Simulation summary

Calculations on monoclinic Sr2Sb2O2S3 in C2/m ((001) biaxial strain, ε = -2.4%) with r2SCAN yield a maximum first-shell bond length around sulfur of 3.351 Å and a strain perpendicular to the (001) plane of 1.413 %.
Calculations on monoclinic ordered CdS0.8Se0.2 in Cm ([010] axis strained uniaxially by +3%) with HSE06 yield a maximum first-shell bond length around sulfur of 2.571 Å and a mean lateral strain ε_lat of -1.072 %.
With r2SCAN, we obtain for orthorhombic Hg3ZnS2Te2 in Pmm2 ((001) biaxial strain, ε = -1.2%) a maximum first-shell bond length around sulfur of 2.590 Å and a strain perpendicular to the (001) plane of 1.692 %.
Calculations on SiS2 in Pna21 with HSE06 yield a maximum first-shell bond length around sulfur of 2.147 Å.
Calculations on ScBi2SbS6 in P1 (+1.2% uniaxial strain along [001]) with r2SCAN yield a maximum first-shell bond length around sulfur of 3.307 Å and a mean lateral strain ε_lat of -0.334 %.
Calculations on BaCu2GeS3Se in P1 (-2% biaxial strain in the (100) plane) with r2SCAN yield a maximum first-shell bond length around sulfur of 2.586 Å and a strain perpendicular to the (100) plane of 1.736 %.
With r2SCAN, we obtain for monoclinic Sr2Ga2Al2TeS7 in Cm ([100] axis strained uniaxially by +1.2%) (remark: doubtful: two programs disagree under PBEsol) a maximum first-shell bond length around sulfur of 2.304 Å.
With HSE06+D3, we obtain for PtS2Cl2 in C2/m (+0.8% uniaxial strain along [010]) a maximum first-shell bond length around sulfur of 2.063 Å and a mean lateral strain ε_lat of -0.214 %.
With rVV10, we obtain for orthorhombic silicon monosulfide (SiS) in Cmc2_1 ((010) biaxial strain, ε = +2%) a maximum first-shell bond length around sulfur of 2.194 Å and a strain perpendicular to the (010) plane of -2.053 %.
With r2SCAN, we obtain for CdPb2S3 in Immm (+1.6% biaxial strain in the (001) plane) a maximum first-shell bond length around sulfur of 3.056 Å and a strain perpendicular to the (001) plane of -1.222 %.
Calculations on orthorhombic titanium trisulfide (TiS3) in Cmcm ((010) biaxial strain, ε = +1.5%) with r2SCAN+D3(BJ) yield a maximum first-shell bond length around sulfur of 2.674 Å and a strain perpendicular to the (010) plane of -0.610 %.
With r2SCAN+D3(BJ), we obtain for orthorhombic ordered Ta3Te1.5S0.5 in Amm2 a maximum first-shell bond length around sulfur of 2.597 Å.
With r2SCAN, we obtain for orthorhombic BaScLiSSe2 in Cmcm ((100) biaxial strain, ε = -1%) a maximum first-shell bond length around sulfur of 2.611 Å and a strain perpendicular to the (100) plane of 0.635 %.
With r2SCAN, we obtain for orthorhombic nickel palladium sulfide (Ni2PdS4) in Cmmm (under 12 GPa) a maximum first-shell bond length around sulfur of 2.351 Å and a (V − V0)/V0 of -10.08 %.
Calculations on monoclinic Ge4S2SeTe in Cm (under 1 GPa) with PBEsol yield a maximum first-shell bond length around sulfur of 2.568 Å and a (V − V0)/V0 of -2.061 %.
With r2SCAN+D3(BJ), we obtain for monoclinic Mo2ReSSe5 in Cm ((001) biaxial strain, ε = -2.4%) a maximum first-shell bond length around sulfur of 2.380 Å and a strain perpendicular to the (001) plane of 1.787 %.